DFT results

According to r²SCAN + transition-state theory with r²SCAN vibrations, Si_Pd–V_Pd defect complex in PdSi (palladium monosilicide) [Pnma] (remark: this method missed its lab check on diffusion in compounds; a lower path may exist) has a log10(D<sub>defect</sub>,c / cm² s⁻¹) at 300 °C of -20.2. At the RPBE + transition-state theory with r²SCAN vibrations level, a Sc vacancy defect in Al<sub>3</sub>Sc (scandium trialuminide) [Pm-3m] (remark: the same calculation in r2SCAN missed its lab check on diffusion in compounds; a lower path may exist) shows a log10 of the defect diffusion coefficient in cm²/s at 300 °C of -27.3. According to RPBE + transition-state theory with r²SCAN vibrations, the Si adatom on Si-terminated C49 ZrSi2(021) (ideal cut) (remark: the same calculation in r2SCAN missed its lab check on pure metals' adatoms; a lower path may exist; another, rearranged cut of this plane is lower; this ideal face wouldn't be stable in equilibrium) has a log10 of the defect diffusion coefficient in cm²/s at 300 °C perpendicular to [100] of -11.8. At the PBEsol + transition-state theory with r²SCAN vibrations level, atomic Ti adsorbed on the Si-terminated (111) surface of TiSi<sub>2</sub> (Strukturbericht C54) (ideal cut, with a the shortest axis and c the longest) (remark: the same calculation in r2SCAN missed its lab check on pure metals' adatoms; a lower path may exist; uses lower magnetic states in which it wasn't relaxed; another, rearranged cut of this plane is lower; the path runs obliquely to this direction) shows a log10 of the defect diffusion coefficient in cm²/s at 300 °C perpendicular to [-110] of -16.3, a log₁₀ δD (surface mass transport, cm³/s, 100 °C, across [-110], stoichiometric) of -50.2, a log₁₀ δD (surface mass transport, cm³/s, 300 °C, across [-110], stoichiometric) of -36.0 and a log₁₀ δD (surface mass transport, cm³/s, 400 °C, across [-110], stoichiometric) of -32.0. At the r²SCAN + transition-state theory with r²SCAN vibrations level, the Al monovacancy on the mixed Al–Cu termination of C2/m CuAl(001) (ideal cut, lowest-energy termination, cell with β = 125°) (remark: this method missed its lab check on pure metals' adatoms; its lowest form is Cu vacancy plus Cu on Al's site) shows a log10 D of the defect itself, not weighted by its concentration, in cm²/s at 300 °C along [0-10] of -10.7, a log10(δD_s / cm³ s⁻¹) at 100 °C along [0-10], stoichiometric crystal of -35.0, a log10(δD_s / cm³ s⁻¹) at 300 °C along [0-10], stoichiometric crystal of -26.0 and a log10(δD_s / cm³ s⁻¹) at 400 °C along [0-10], stoichiometric crystal of -23.5. According to RPBE + transition-state theory with r²SCAN vibrations, Si_Rh–V_Rh defect complex in RhSi (rhodium silicide) [P2<sub>1</sub>3] (remark: the same calculation in r2SCAN missed its lab check on diffusion in compounds; a lower path may exist) has a log10 of the defect diffusion coefficient in cm²/s at 300 °C of -22.8. According to RPBE + transition-state theory with r²SCAN vibrations, the Al adatom on Al-terminated P21/m AuAl(001) (ideal cut, lowest-energy termination, cell with β = 92°) (remark: the same calculation in r2SCAN missed its lab check on pure metals' adatoms; its lowest form is Al on Au's site plus Au adatom; this ideal face wouldn't be stable in equilibrium) has a log10 of the defect diffusion coefficient in cm²/s at 300 °C perpendicular to [010] of -7.2. According to r²SCAN + transition-state theory with r²SCAN vibrations, the Pt adatom on Al/Pt-terminated fluorite PtAl2(110) (ideal cut) (remark: this method missed its lab check on pure metals' adatoms; this ideal face wouldn't be stable in equilibrium) has a log10 of the defect diffusion coefficient in cm²/s at 300 °C perpendicular to [-110] of -25.0. At the PBEsol + transition-state theory with r²SCAN vibrations level, a single Ti adatom on D022-Al<sub>3</sub>Ti(001) with Al termination (ideal cut, lowest-energy termination) (remark: the same calculation in r2SCAN missed its lab check on pure metals' adatoms; its lowest form is Ti on Al's site plus Al adatom; uses lower magnetic states in which it wasn't relaxed) shows a log10 of the defect diffusion coefficient in cm²/s at 300 °C of -17.3, a log10 of the surface mass-transport diffusivity δD (cm³/s) at 100 °C, stoichiometric crystal of -56.7, a log10 of the surface mass-transport diffusivity δD (cm³/s) at 300 °C, stoichiometric crystal of -40.0 and a log10 of the surface mass-transport diffusivity δD (cm³/s) at 400 °C, stoichiometric crystal of -35.3. At the r²SCAN + transition-state theory with r²SCAN vibrations level, the Ta adatom on CuAl<sub>2</sub>-structured Ta<sub>2</sub>Si(110) with mixed Si–Ta termination (ideal cut, lowest-energy termination) (remark: this method missed its lab check on pure metals' adatoms; its lowest form is Ta on Si's site plus Si adatom; this ideal face wouldn't be stable in equilibrium) shows a log10 of the defect diffusion coefficient in cm²/s at 300 °C perpendicular to [001] of -21.0, a log₁₀ δD (surface mass transport, cm³/s, 100 °C, across [001], stoichiometric) of -58.6, a log₁₀ δD (surface mass transport, cm³/s, 300 °C, across [001], stoichiometric) of -41.4 and a log₁₀ δD (surface mass transport, cm³/s, 400 °C, across [001], stoichiometric) of -36.6. At the r²SCAN + transition-state theory with r²SCAN vibrations level, the surface vacancy on fcc Al(331) (ideal cut) (remark: this method missed its lab check on pure metals' adatoms) shows a log10 of the defect diffusion coefficient in cm²/s at 300 °C perpendicular to [-110] of -12.0, a log10 of the surface diffusivity δD_s perpendicular to [-110] in cm³/s at 100 °C of -29.0, a log10 of the surface diffusivity δD_s perpendicular to [-110] in cm³/s at 300 °C of -21.7 and a log10 of the surface diffusivity δD_s perpendicular to [-110] in cm³/s at 400 °C of -19.7. According to PBEsol + transition-state theory with r²SCAN vibrations, a surface Si vacancy on Sc/Si-terminated ScSi(010) (CrB structure) (ideal cut, lowest-energy termination) (remark: the same calculation in r2SCAN missed its lab check on pure metals' adatoms; uses lower magnetic states in which it wasn't relaxed) has a log10 of the defect diffusion coefficient in cm²/s at 300 °C perpendicular to [001] of -31.0, a log₁₀ δD (surface mass transport, cm³/s, 100 °C, across [001], stoichiometric) of -81.0, a log₁₀ δD (surface mass transport, cm³/s, 300 °C, across [001], stoichiometric) of -55.4 and a log₁₀ δD (surface mass transport, cm³/s, 400 °C, across [001], stoichiometric) of -48.3. According to r²SCAN + transition-state theory with r²SCAN vibrations, the Si vacancy on Mo/Si-terminated A15 Mo3Si(211) (ideal cut, lowest-energy termination) (remark: this method missed its lab check on pure metals' adatoms; a lower path may exist; this ideal face wouldn't be stable in equilibrium) has a log10 of the defect diffusion coefficient in cm²/s at 300 °C perpendicular to [01-1] of -19.3, a log₁₀ δD (surface mass transport, cm³/s, 100 °C, across [01-1], stoichiometric) of -68.2, a log₁₀ δD (surface mass transport, cm³/s, 300 °C, across [01-1], stoichiometric) of -47.4 and a log₁₀ δD (surface mass transport, cm³/s, 400 °C, across [01-1], stoichiometric) of -41.7. According to RPBE + transition-state theory with r²SCAN vibrations, Zr on Al's site paired with one Al vacancy in Al3Zr [I4/mmm] (D023 structure) (remark: the same calculation in r2SCAN missed its lab check on diffusion in compounds) has a lg D of the defect itself, ⊥ c, 300 °C, D in cm² s⁻¹ of -13.1. According to PBEsol + transition-state theory with r²SCAN vibrations, the Ni adatom on Si-terminated fluorite NiSi2(311) (ideal cut, lowest-energy termination) (remark: the same calculation in r2SCAN missed its lab check on pure metals' adatoms; its lowest form is Ni on Si's site plus Si adatom; a lower path may exist; a lower form of the defect may exist; this ideal face wouldn't be stable in equilibrium) has a log10 of the defect diffusion coefficient in cm²/s at 300 °C perpendicular to [0-11] of -16.5. According to PBEsol + transition-state theory with r²SCAN vibrations, a Ti vacancy defect in Ti<sub>5</sub>Si<sub>3</sub> (pentatitanium trisilicide) [P6<sub>3</sub>/mcm] (remark: the same calculation in r2SCAN missed its lab check on diffusion in compounds) has a log10(D<sub>defect</sub>,c / cm² s⁻¹) at 300 °C of -15.4. At the RPBE + transition-state theory with r²SCAN vibrations level, Al vacancy in Al3Ir [P63/mmc] (remark: the same calculation in r2SCAN missed its lab check on diffusion in compounds; the barrier is too low for transition-state theory; the crystal distorts easily, so it may depend on the cell) shows a lg D of the defect itself, ⊥ c, 300 °C, D in cm² s⁻¹ of -4.0. At the RPBE + transition-state theory with r²SCAN vibrations level, Cu_Al–V_Al defect complex in Cu<sub>2</sub>Al<sub>3</sub> [P-3m1] (remark: the same calculation in r2SCAN missed its lab check on diffusion in compounds; its lowest form is Cu vacancy plus 2 × Cu on Al's site; a lower path may exist) shows a lg D of the defect itself, ⊥ c, 300 °C, D in cm² s⁻¹ of -11.7. At the RPBE + transition-state theory with r²SCAN vibrations level, Al on Re's site paired with one Re vacancy in Re2Al [I4/mmm] (remark: the same calculation in r2SCAN missed its lab check on diffusion in compounds; a lower path may exist) shows a log10(D<sub>defect</sub>,c / cm² s⁻¹) at 300 °C of -36.3. According to r²SCAN + transition-state theory with r²SCAN vibrations, interstitial V in Al3V [I4/mmm] (D022 structure) (remark: this method missed its lab check on diffusion in compounds; a lower path may exist; uses lower magnetic states in which it wasn't relaxed) has a lg D of the defect itself, ⊥ c, 300 °C, D in cm² s⁻¹ of -11.2. At the r²SCAN + transition-state theory with r²SCAN vibrations level, a Si vacancy defect in Pt<sub>2</sub>Si (diplatinum silicide) [I4/mmm] (remark: this method missed its lab check on diffusion in compounds; a lower path may exist) shows a log10(D<sub>defect</sub>,c / cm² s⁻¹) at 300 °C of -33.4. At the PBEsol + transition-state theory with r²SCAN vibrations level, the Si adatom on a CrB-type ZrSi(001) surface terminated by both Si and Zr atoms (ideal cut) (remark: the same calculation in r2SCAN missed its lab check on pure metals' adatoms; this ideal face wouldn't be stable in equilibrium) shows a log10 of the defect diffusion coefficient in cm²/s at 300 °C perpendicular to [100] of -20.4. According to r²SCAN + transition-state theory with r²SCAN vibrations, the Rh vacancy on Rh-terminated Pnma Rh2Si(100) (ideal cut, lowest-energy termination) (remark: this method missed its lab check on pure metals' adatoms; a lower form of the defect may exist) has a log10 D of the defect itself, not weighted by its concentration, in cm²/s at 300 °C along [010] of -7.2, a log10(δD_s / cm³ s⁻¹) at 100 °C along [010], stoichiometric crystal of -20.5, a log10(δD_s / cm³ s⁻¹) at 300 °C along [010], stoichiometric crystal of -17.2 and a log10(δD_s / cm³ s⁻¹) at 400 °C along [010], stoichiometric crystal of -16.3. According to RPBE + transition-state theory with r²SCAN vibrations, the hafnium monovacancy on the mixed hafnium–silicon termination of FeB-type HfSi(110) (ideal cut) (remark: the same calculation in r2SCAN missed its lab check on pure metals' adatoms; a lower path may exist; another, rearranged cut of this plane is lower; this ideal face wouldn't be stable in equilibrium) has a log10 of the defect diffusion coefficient in cm²/s at 300 °C perpendicular to [001] of -36.2. At the PBEsol + transition-state theory with r²SCAN vibrations level, paired Ni and Si vacancies in Ni<sub>3</sub>Si (trinickel silicide) [Pm-3m] (remark: the same calculation in r2SCAN missed its lab check on diffusion in compounds; uses lower magnetic states in which it wasn't relaxed) shows a log10 of the defect diffusion coefficient in cm²/s at 300 °C of -10.8. According to r²SCAN + transition-state theory with r²SCAN vibrations, an Al vacancy defect in CuAl<sub>2</sub> (copper dialuminide) [I4/mcm] (remark: this method missed its lab check on diffusion in compounds) has a log10(D<sub>defect</sub>,c / cm² s⁻¹) at 300 °C of -7.4. At the r²SCAN + transition-state theory with r²SCAN vibrations level, a native Si interstitial in CoSi<sub>2</sub> (cobalt disilicide) [Fm-3m] (remark: this method missed its lab check on diffusion in compounds; its lowest form is Si on Co's site plus Co interstitial; the vibrations may not be converged with the k-points) shows a log10 of the defect diffusion coefficient in cm²/s at 300 °C of -25.6. At the r²SCAN + transition-state theory with r²SCAN vibrations level, paired Os and Al vacancies in OsAl [Pm-3m] (remark: this method missed its lab check on diffusion in compounds; its lowest form is 2 × Os vacancy plus Os on Al's site; a lower path may exist; uses lower magnetic states in which it wasn't relaxed; an unusually large prefactor, for which the harmonic approximation is untested) shows a log10 of the defect diffusion coefficient in cm²/s at 300 °C of -27.1. According to PBEsol + transition-state theory with r²SCAN vibrations, an Al vacancy defect in Al<sub>3</sub>Ta (tantalum trialuminide) [I4/mmm] (D022 structure) (remark: the same calculation in r2SCAN missed its lab check on diffusion in compounds) has a lg D of the defect itself, ⊥ c, 300 °C, D in cm² s⁻¹ of -10.4. According to PBEsol + transition-state theory with r²SCAN vibrations, an Al vacancy defect in Al<sub>2</sub>Y [Fd-3m] (remark: the same calculation in r2SCAN missed its lab check on diffusion in compounds) has a log10 of the defect diffusion coefficient in cm²/s at 300 °C of -9.1. According to r²SCAN + transition-state theory with r²SCAN vibrations, V_Si at the Ca-terminated (010) surface of CrB-type CaSi (ideal cut, lowest-energy termination) (remark: this method missed its lab check on pure metals' adatoms; uses lower magnetic states in which it wasn't relaxed) has a log10 of the defect diffusion coefficient in cm²/s at 300 °C perpendicular to [001] of -28.5, a log₁₀ δD (surface mass transport, cm³/s, 100 °C, across [001], stoichiometric) of -65.2, a log₁₀ δD (surface mass transport, cm³/s, 300 °C, across [001], stoichiometric) of -45.1 and a log₁₀ δD (surface mass transport, cm³/s, 400 °C, across [001], stoichiometric) of -39.5. At the r²SCAN + transition-state theory with r²SCAN vibrations level, Ni-Si divacancy in Ni2Si [Pnma] (remark: this method missed its lab check on diffusion in compounds; a lower path may exist) shows a log10 of the defect diffusion coefficient along the a axis in cm²/s at 300 °C of -11.7.